Computed values

crystal	space group	functional	magnetic moment [μB per atom]
tetragonal strontium lanthanum selenide SrLa2Se4	I-42d	DFT (r2SCAN)	0.00
Ba2Bi2O5	P21/c	HSE06+D3	0.00
orthorhombic scandium aluminum silicide Sc2AlSi	Amm2	r2SCAN+rVV10	0.00
orthorhombic titanium antimonide Ti5Sb	Cmmm	DFT (r2SCAN)	0.00